Computed values

| Crystal | Symmetry | Functional | Result |
|---|---|---|---|
| Al₃PAsSb | #44 | DFT (PBEsol) | polycrystalline P-wave velocity 5.754 km s⁻¹; polycrystalline transverse sound velocity 3.209 km s⁻¹; Debye temperature ΘD from the average sound velocity 369.3 K |
| Ga₄SnSb₂Te | #121 | Hartree-Fock | calculated band gap 5.77 eV |